HSE06 hybrid DFT gives tetragonal spinel Zn2GeO4 a theoretical minimum vertical gap between the valence and conduction bands of 3.76 eV. When Zn2GeO4 (R-3) is measured, the band gap is 4.68 eV.

r2SCAN meta-GGA predicts that LiMgBeSi2B11 (space group Cmc21) has an atomic volume of 9.3 Å³ per atom.

r2SCAN meta-GGA gives ThAl4C4 (space group P-3m1) a K0 of 154 GPa.

HSE06 hybrid DFT predicts that Mn2GeO6 (space group Cmmm) has a theoretical Eg of 1.89 eV.